Computed values

At the rev-vdW-DF2 level, the reaction Ru(CH3)Cp(CO)2* → RuCp(CO)2* + CH3* on Ru(0001) precovered with 10.1 O per nm² (1.59 nm² cell) (remark: this method missed its lab check on clean surfaces' barriers; any barrier to entering the layer is left out) shows an energy of the transition state relative to the gas-phase reactant of -0.07 eV.
According to r2SCAN+rVV10//rev-vdW-DF2, the reaction N2H4* → NH2NH* + H* on Mo(321) precovered with 6.3 I per nm² (1.11 nm² cell) (remark: the same calculation in rev-vdW-DF2 missed its lab check on clean surfaces' barriers; the barrier may be too high, as the path starts above the reactants' lowest state; any barrier to entering the layer is left out) has an energy of the transition state relative to the gas-phase reactant of -1.00 eV.
According to r2SCAN+rVV10//rev-vdW-DF2, HCHO* dissociation into HCO* + H* on the Ir(111) surface at an acac coverage of 3.1 nm⁻² (1.61 nm² cell, acac: acetylacetonate) (remark: the same calculation in rev-vdW-DF2 missed its lab check on clean surfaces' barriers; the layer has a lower arrangement that the search missed; the layer rearranges into a higher form than its reference, and a lower one may exist; the search may have missed a lower arrangement of the layer; any barrier to entering the layer is left out; the saddle is mainly another motion than the bond's breaking) has an energy of the transition state relative to the gas-phase reactant of -1.00 eV.